Calculations on Fe2Co3Ni2 (No. 107) (+1.2% uniaxial strain along [110]) with DFT-PBE yield a volume of 11 Å³/atom.